Task: estimate the DFT (PBE) result for a neutral Ge interstitial in R8 Ge in R-3 (32-atom cell).
Answer: DOS within ~0.4 eV of EF 0.253 states/eV per atom

Q: What does r2SCAN meta-GGA give for the (010) surface plane of orthorhombic TiCoNi₂Al₂ in Amm2, no. 38 (thickness t = 4.0 Å)?
A: The electron work function is 4.4 eV.

Task: estimate the DFT (PBEsol) result for the (112̄0) surface plane of 15R-zinc sulfide in R3m, no. 160 (thickness t = 3.8 Å).
Answer: avg. NN distance rNN 2.237 angstrom, separation of the film's two opposite outermost atomic planes 2.236 angstrom and shortest interatomic distance 2.236 angstrom

Task: estimate the SevenNet-0 (machine-learned potential) result for orthorhombic TaNbP₂ in Pmm2, no. 25 (remark: without LO-TO splitting).
Answer: highest Γ-point phonon frequency 321 cm-1

Q: What does HSE06@PBE give for the (101̄0) surface plane of GaN (gallium nitride) (thickness t = 5.6 Å)?
A: The calculated bandgap energy is 3.0 eV.
As measured, bulk GaN (P63mc) has a band gap of 3.44 eV (direct).

Q: What does vdW-DF2 give for monoclinic Nb₂WMoS₈ in Cm, no. 8 (remark: doubtful)?
A: The DOS within ~0.4 eV of EF is 0.444 states/eV per atom.

Q: What does MACE-MPA-0 (machine-learned potential) give for a neutral Cu vacancy (V_Cu) in tetragonal Y₂InCu in P4/mmm, no. 123 (32-atom host supercell, chemical potentials taken from the elemental phases)?
A: The E_form is 0.9 eV.

Task: estimate the PBE+D3 result for the (001) surface of orthorhombic SrSnO3 in Pnma (8.7 Å film) (remark: doubtful: it includes the strain energy of another functional's geometry).
Answer: surface energy γ 1.3 J/m^2

Task: estimate the SevenNet-l3i5 (machine-learned potential) result for the (100) surface of CuSnO2 in P4/nmm (7.6 Å film).
Answer: surface energy γ 0.4 J/m^2

Task: estimate the DFT (PBE) result for the (010) surface plane of monoclinic In₄Sn in C2/m, no. 12 (thickness t = 5.3 Å).
Answer: calculated bandgap energy 0.0 eV

Task: estimate the GLLB-SC result for tetragonal AlTaO₄ (aluminum tantalate) in I4₁md, no. 109.
Answer: calculated direct band gap 5.152 eV

Task: estimate the r2SCAN meta-GGA result for SnGe2SiO8 in Pm.
Answer: E_f -2.0 eV per atom